| compound | symmetry | method | result |
|---|---|---|---|
| Hg3Cd5S5Se3 | P3m1 | r2SCAN meta-GGA | ρ_calc 6.025 g/cm3; mean nearest-neighbour distance 2.574 Å; unit-cell edge length a 4.237 Å; cell length c 27.68 Å; average nearest-neighbor distance at the 4-coordinate Cd site 2.583 Å |
| BiAl₂Sc₂Sb | No. 107 | r2SCAN meta-GGA | ρ_calc 5.862 g/cm3; mean nearest-neighbour distance 2.926 Å; unit-cell edge length a 4.313 Å; cell length c 14.45 Å; average nearest-neighbor distance at the 12-coordinate Al site 3.015 Å |
| Al₃InSbAs₃ | No. 6 | r2SCAN meta-GGA | ρ_calc 4.371 g/cm3; mean nearest-neighbour distance 2.502 Å; unit-cell edge length a 6.868 Å; b-axis length 4.160 Å; cell length c 7.211 Å; β (conventional cell) 90.01 deg |
| SrBaSe₂O₈ | No. 164 | r2SCAN meta-GGA | ρ_calc 3.793 g/cm3; mean nearest-neighbour distance 1.810 Å; unit-cell edge length a 5.662 Å; cell length c 8.055 Å; mean separation ⟨d⟩ between selenium and its 4 closest neighbors 1.643 Å |